orthorhombic CaPtO₃ (110) with a cubic La₂Hf₂O₇ (110) overlayer / r2SCAN+rVV10 with HSE06 band edges / valence band offset ΔEv (positive if lower in CaPtO₃): -0.73 eV / conduction band offset ΔEc (positive if lower in CaPtO₃): 2.07 eV
rhombohedral LaAlO₃ (101̄4) (distorted by relaxation)/cubic Al (110) stack / r2SCAN+rVV10 (remark: an idealized interface; this method failed its lab check) / relaxed-ion A/C of the interface: 0.4 m²/F / ΔEOT (relaxed ions): 0.1 Å
cubic YSb (100)/orthorhombic Zn₂SnO₄ (001) [spinel (100)] stack / r2SCAN+rVV10 (remark: this method failed a lab check: work of separation) / work of interfacial separation: 1.18 J/m²
Pnnm In4Te3(010) on F-43m BN(110) / r2SCAN+rVV10 / work of interfacial separation: 0.20 J/m² / minimum atom–atom distance between film and substrate: 2.96 Å / interfacial dipole: 0.08 eV
Ag on CdSe(10-10) / r2SCAN with HSE06 band edges (remark: this method failed a lab check: a barrier's change between two contacts on one III–V crystal; this method failed a lab check: a barrier's change between two nitrides or other such compounds on Si or Ge) / Ec − EF at the interface: 0.02 eV / EF − Ev at the interface: 1.39 eV; vs measured: Ag on CdSe: Schottky barrier for electrons 0.43 eV (300 K, vacuum cleaved, photoresponse)
β-Al0.25Ga1.75O3/β-Al1.5In0.5O3 on β-Ga2O3(001) / a dielectric-dependent hybrid with spin–orbit coupling / conduction band offset ΔEc (positive if lower in β-Al₀.₂₅Ga₁.₇₅O₃): 0.585 eV / calculated Eg(β-Al₀.₂₅Ga₁.₇₅O₃): 5.231 eV / calculated Eg(β-Al₁.₅In₀.₅O₃): 6.107 eV
P21 HfZrO4(001) [ferroelectric hafnia (100)] on I4/mmm SrO2(001) / r2SCAN+rVV10 with HSE06 band edges / valence band offset ΔEv (positive if lower in SrO₂): -1.39 eV / conduction band offset ΔEc (positive if lower in SrO₂): -0.37 eV
R-3m NaLuS2(0001) on Cmc21 K2Se3(110) / r2SCAN+rVV10 with HSE06 band edges / valence band offset ΔEv (positive if lower in K₂Se₃): 0.44 eV / conduction band offset ΔEc (positive if lower in K₂Se₃): 2.21 eV